DFT results

LDA gives Ir3SeSTe4 in Cm (remark: doubtful: it includes the strain energy of another functional's geometry) an energy relative to the composition-weighted average of Ir3Se2Te4 and Ir3S2Te4 in their C2/m forms of 0.724 meV/atom.